First-principles data

According to RPBE + defect scattering theory, Ti on Ru's site in Ru2Al3 (I4/mmm) (remark: not checked against measurements) has a direction-averaged residual resistivity per atomic percent in the dilute limit of 28.8 μΩ cm per at.%.
According to PBEsol + defect scattering theory, substitutional O (O_Au) in the off-centre configuration in cubic Al2Au (Fm-3m, No. 225) (remark: not checked against measurements; spin-orbit coupling would change it) has a residual resistivity increase per at.% of defects, dilute limit of 14.8 μΩ cm per at.%.
According to r2SCAN + defect scattering theory, substitutional iodine (I_Rh) in cubic Rh (Fm-3m, No. 225) has a residual resistivity increase per at.% of defects, dilute limit of 4.35 μΩ cm per at.%.
According to LAK + defect scattering theory, a silicon-on-ruthenium antisite defect (Si_Ru) in orthorhombic Ru2Si (Pnma, No. 62) (4c Ru position, closest atom Si at 2.44 Å) (remark: not checked against measurements) has a direction-averaged residual resistivity per atomic percent in the dilute limit of 59.6 μΩ cm per at.%.